{"formula": "Cu10AlPt", "sg": "P-62m", "xc": "DFT (PBEsol)", "density of states N(E) averaged over approximately E_F ± 0.4 eV [states/eV per atom]": 0.361}
{"formula": "ordered Hf0.5Ti0.5Ag5", "sg": "I4/mmm", "case": "-1% axial strain in the [001] direction", "xc": "HSE06 hybrid DFT", "density of states N(E) averaged over approximately E_F ± 0.4 eV [states/eV per atom]": 0.469, "E_strained − E_unstrained [meV atom⁻¹]": 0.250, "longitudinal stress in uniaxial tension (+) or compression (−) [GPa]": -0.548}
{"formula": "AlCrRh4Ga2", "sg": "P4/mmm", "xc": "r²SCAN+rVV10", "density of states N(E) averaged over approximately E_F ± 0.4 eV [states/eV per atom]": 0.452, "largest local magnetic moment (spin contribution) [Bohr magnetons]": 3.090}
{"formula": "Sc4SbS2", "sg": "Cmcm", "case": "(001) in-plane biaxial strain of -3%", "xc": "r2SCAN meta-GGA", "density of states N(E) averaged over approximately E_F ± 0.4 eV [states/eV per atom]": 0.526, "E_strained − E_unstrained [meV atom⁻¹]": 17.36, "average in-plane stress (σ_xx + σ_yy)/2 (tensile > 0) [GPa]": -4.618}
{"formula": "Sr2Co2In", "sg": "Immm", "case": "spins antiparallel between neighbouring (001) planes", "xc": "HSE06 hybrid DFT", "remark": "doubtful: the cell isn't fully relaxed", "density of states N(E) averaged over approximately E_F ± 0.4 eV [states/eV per atom]": 0.536, "largest local magnetic moment (spin contribution) [Bohr magnetons]": 2.029, "relative energy (reference: run with ferromagnetic initial moments) [meV per Co atom]": 233.3}
{"formula": "ZrRuSi", "sg": "Ima2", "xc": "MVS", "density of states N(E) averaged over approximately E_F ± 0.4 eV [states/eV per atom]": 0.389}
{"formula": "HfCoGe", "sg": "Pnma", "case": "(010) in-plane biaxial strain of +4.5%", "xc": "r2SCAN meta-GGA", "density of states N(E) averaged over approximately E_F ± 0.4 eV [states/eV per atom]": 0.691, "E_strained − E_unstrained [meV atom⁻¹]": 46.40, "average in-plane stress (σ_xx + σ_yy)/2 (tensile > 0) [GPa]": 10.39}
{"formula": "Ti2Nb2WRu3", "sg": "P4mm", "case": "P4mm order with 17% unlike pairs", "xc": "DFT-LDA", "density of states N(E) averaged over approximately E_F ± 0.4 eV [states/eV per atom]": 0.675}
{"formula": "ordered Hf0.5Ti0.5Ir2Zn", "sg": "I-4m2", "case": "(001) in-plane biaxial strain of +1.6%", "xc": "r2SCAN meta-GGA", "density of states N(E) averaged over approximately E_F ± 0.4 eV [states/eV per atom]": 0.367, "E_strained − E_unstrained [meV atom⁻¹]": 5.437, "average in-plane stress (σ_xx + σ_yy)/2 (tensile > 0) [GPa]": 3.991}
{"formula": "Ni2CuAuTe8", "sg": "C2/m", "xc": "rev-vdW-DF2", "density of states N(E) averaged over approximately E_F ± 0.4 eV [states/eV per atom]": 0.582}
{"formula": "Ta5S8", "sg": "C2/m", "case": "pressure: 1.5 GPa", "xc": "rev-vdW-DF2", "density of states N(E) averaged over approximately E_F ± 0.4 eV [states/eV per atom]": 0.352}
{"formula": "ordered Sr2InAu3Sn1.5Ge2.5", "sg": "Fmm2", "xc": "MS1", "density of states N(E) averaged over approximately E_F ± 0.4 eV [states/eV per atom]": 0.281}
{"formula": "Nb3Fe2Ni", "sg": "I4/mmm", "xc": "DFT (PBEsol)", "density of states N(E) averaged over approximately E_F ± 0.4 eV [states/eV per atom]": 1.131, "electron spin polarization in an energy window around E_F [%]": 24.67, "largest local magnetic moment (spin contribution) [Bohr magnetons]": 1.183}
{"formula": "La4AsS7", "sg": "P-4m2", "xc": "DFT-LDA", "density of states N(E) averaged over approximately E_F ± 0.4 eV [states/eV per atom]": 0.181}
{"formula": "ordered Ru3Al2Si0.5Ge0.5", "sg": "C2/m", "xc": "DFT-LDA", "density of states N(E) averaged over approximately E_F ± 0.4 eV [states/eV per atom]": 0.571}
{"formula": "Sb4S3", "sg": "R-3m", "case": "-1% biaxial strain in the (0001) plane", "xc": "DFT-LDA", "density of states N(E) averaged over approximately E_F ± 0.4 eV [states/eV per atom]": 0.115}
{"formula": "FePd3", "sg": "P4/mmm", "experiment": "FePd3 (ordered, Pm-3m): ordered moment 3.1 μB (for Fe)", "xc": "HISS", "density of states N(E) averaged over approximately E_F ± 0.4 eV [states/eV per atom]": 0.493, "electron spin polarization in an energy window around E_F [%]": -25.98, "largest local magnetic moment (spin contribution) [Bohr magnetons]": 3.958}
{"formula": "ZrNi2Si3", "sg": "I4/mmm", "xc": "r2SCAN meta-GGA", "density of states N(E) averaged over approximately E_F ± 0.4 eV [states/eV per atom]": 0.359}
{"formula": "Os2PO5", "sg": "I41/amd", "xc": "DFT (PBEsol)", "density of states N(E) averaged over approximately E_F ± 0.4 eV [states/eV per atom]": 0.109}
{"formula": "Fe7Pd9", "sg": "I4/mmm", "xc": "DFT (PBEsol)", "remark": "not the ground state", "density of states N(E) averaged over approximately E_F ± 0.4 eV [states/eV per atom]": 1.504, "electron spin polarization in an energy window around E_F [%]": -13.00, "largest local magnetic moment (spin contribution) [Bohr magnetons]": 2.969}
{"formula": "C4H6Te4", "sg": "P21/c", "xc": "r²SCAN+D3(BJ)", "density of states N(E) averaged over approximately E_F ± 0.4 eV [states/eV per atom]": 0.113}
{"formula": "NpSn3", "sg": "P4/mmm", "case": "(100) in-plane biaxial strain of +1.5%", "experiment": "unstrained NpSn3 (AuCu3 type, Pm-3m): ordered moment 0.3 μB (for Np, Mössbauer resonance)", "xc": "PBEsol+SOC", "density of states N(E) averaged over approximately E_F ± 0.4 eV [states/eV per atom]": 1.478, "largest local magnetic moment (spin contribution) [Bohr magnetons]": 3.243, "magnitude of the largest atomic orbital magnetic moment [Bohr magnetons]": 2.959}
{"formula": "Mn2Pd4InSn", "sg": "R-3m", "case": "spins alternating (10-10) planes", "xc": "r2SCAN meta-GGA", "density of states N(E) averaged over approximately E_F ± 0.4 eV [states/eV per atom]": 0.417, "largest local magnetic moment (spin contribution) [Bohr magnetons]": 4.072}
{"formula": "MgTiRh4Zn2", "sg": "I-4m2", "xc": "r2SCAN meta-GGA", "density of states N(E) averaged over approximately E_F ± 0.4 eV [states/eV per atom]": 0.382, "relative energy vs. the P4/mmm ordering with 100% heteroatomic pairs [meV atom⁻¹]": 12.76}
{"formula": "Co3Al2Se6", "sg": "R3", "xc": "AM05", "density of states N(E) averaged over approximately E_F ± 0.4 eV [states/eV per atom]": 1.067, "electron spin polarization in an energy window around E_F [%]": -55.63, "largest local magnetic moment (spin contribution) [Bohr magnetons]": 2.117}
{"formula": "Ga4NP2As", "sg": "P3m1", "case": "P3m1 site ordering, fraction of unlike pairs = 20%", "xc": "HSE06 hybrid DFT", "density of states N(E) averaged over approximately E_F ± 0.4 eV [states/eV per atom]": 0.035}
{"formula": "HfRhPb", "sg": "Pnma", "xc": "r2SCAN meta-GGA", "density of states N(E) averaged over approximately E_F ± 0.4 eV [states/eV per atom]": 0.529}
{"formula": "TiCo2Ge", "sg": "Fm-3m", "xc": "r²SCAN+rVV10", "density of states N(E) averaged over approximately E_F ± 0.4 eV [states/eV per atom]": 0.217, "electron spin polarization in an energy window around E_F [%]": 93.88, "largest local magnetic moment (spin contribution) [Bohr magnetons]": 1.182}
{"formula": "V8N", "sg": "P42/mnm", "xc": "HISS", "density of states N(E) averaged over approximately E_F ± 0.4 eV [states/eV per atom]": 0.627}
{"formula": "Ti2NbCo4Ge4", "sg": "Immm", "case": "+1.5% biaxial strain in the (010) plane", "xc": "BEEF-vdW", "density of states N(E) averaged over approximately E_F ± 0.4 eV [states/eV per atom]": 0.790}
{"formula": "Ag3CuBr8", "sg": "R-3m", "xc": "r2SCAN meta-GGA", "density of states N(E) averaged over approximately E_F ± 0.4 eV [states/eV per atom]": 0.875}
{"formula": "Pb5Ge4Si7", "sg": "Pm", "case": "[010]–[001] shear strain: +1.8%", "xc": "HSE06 hybrid DFT", "density of states N(E) averaged over approximately E_F ± 0.4 eV [states/eV per atom]": 0.167}